## ThSi2-type YSi2 [I41/amd], Cd substituting for Si, 1 in 20
r²SCAN results
substitution energy: 0.03 eV

## Fe$_{5}$CoPt$_{4}$ [Pmmm], Ni-on-Co substitution (Ni$_{\mathrm{Co}}$), 1-in-4 replacement
GGA-PBEsol results
substitution energy: -0.27 eV

## Rh$_{3}$Ge$_{2}$ [P-3m1], Al-on-Ge substitution (Al$_{\mathrm{Ge}}$), 1-in-12 replacement
r²SCAN results
substitution energy: -0.61 eV

## 2H-molybdenum(IV) telluride, Ge-on-Mo substitution (Ge$_{\mathrm{Mo}}$), 1-in-8 replacement
PET-OMat-S (machine-learned potential) results
remark: doubtful: it includes the strain energy of another functional's geometry
substitution energy: 2.79 eV